DFT results

With r2SCAN+rVV10, we obtain for the reaction Bi(CH3)3(g) → Bi(CH3)2* + CH3* (dissociative adsorption; Bi(CH3)2 goes to the P atom and CH3 to the Ga atom) at two bonded surface atoms (bare Ga and bare P) on clean (110)-oriented GaP surface (computational cell spanning 1.25 nm^2) a final length of the Bi-P bond formed in the reaction of 2.65 Å and a final length of the C-Ga bond formed in the reaction of 1.97 Å.